Computed values

Formula & Symmetry & Case & Method & Result \\
\hline
CuZnVO$_4$ & R-3 & temperature: 300 & r2SCAN+U & r2SCAN+U Boltzmann-transport lattice thermal conductivity κ$_l$ along the highest-κ direction at 300 K 0.94 W m⁻¹ K⁻¹; average lattice thermal conductivity of the isotopically pure crystal at 300 K (BTE, r2SCAN+U) 0.88 W m⁻¹ K⁻¹; r2SCAN+U BTE 4ph share of heat-carrying phonon scattering at T = 300 K 22.3 %; Λ$_{50}$ (r2SCAN+U phonon BTE, 300 K) 9.5 nm; a-axis lattice thermal conductivity κ$_{lat}$ at 300 K (r2SCAN+U, phonon BTE) 0.84 W m⁻¹ K⁻¹; r2SCAN+U phonon thermal conductivity in the b direction at 300 K from the Boltzmann transport equation 0.84 W m⁻¹ K⁻¹ \\
GeW$_{18}$O$_{38}$ & P3 & - & r2SCAN+U & E$_{form}$ -1.90 eV atom⁻¹ \\
Rb2HgZn2GeTe6 & C2/c & (001) surface & r2SCAN+rVV10 & IP 4.35 eV \\
YAgO2 & P2/c & - & hybrid DFT (HSE06) & calculated direct band gap 3.06 eV; D$_{calc}$ 5.98 g/cm^3; energy relative to competing phases 60 meV per atom \\
CsRb$_2$Ag$_2$GaSeS$_3$ & P2$_1$/c & - & DFT (r2SCAN) & bulk modulus K 18 GPa \\
NaCu3TiSe4 & P-421m & - & hybrid DFT (HSE06) & total magnetic moment per atom 0.00 μ_B/atom \\
Nb$_9$Bi & P4/mmm & - & DFT (r2SCAN) & total magnetic moment per atom 0.00 μ_B/atom \\
RbBiO$_3$ & Cmcm & - & hybrid DFT (HSE06) & calculated direct band gap 2.01 eV; D$_{calc}$ 7.05 g/cm^3; energy relative to competing phases 61 meV per atom \\